Simulation summary

| Formula | Symmetry | Functional | vib. free energy (50 K) [meV atom⁻¹] | vib. free energy (100 K) [meV atom⁻¹] | vib. free energy (200 K) [meV atom⁻¹] | vib. free energy (298 K) [meV atom⁻¹] | vib. free energy (600 K) [meV atom⁻¹] | vib. free energy (1000 K) [meV atom⁻¹] |
|---|---|---|---|---|---|---|---|---|
| HfGd$_{2}$O$_{5}$ | Cmcm, #63 | r2SCAN | 58 | 56 | 45 | 25 | -72 | -257 |